DFT results

compound; case; method; result
cubic NaCl-structured Ga₀.₇₅Sc₀.₂₅N with anion-site O (6.25% of anion sites) compensated by cation-site vacancies (2.08% of cation sites); stress-free, Ga₃₅Sc₁₂N₄₅O₃ SQS supercell, one configuration; r2SCAN+rVV10; V/N_cation 19.71 Å^3
planar-constrained layered hexagonal phase of AlN with lanthanum occupying entire c-axis columns at a cation fraction of 8.33%; Al₄₄La₄N₄₈ supercell, zero stress; r2SCAN+rVV10; "V/N_cation 21.04 Å^3; c-to-a ratio 1.212"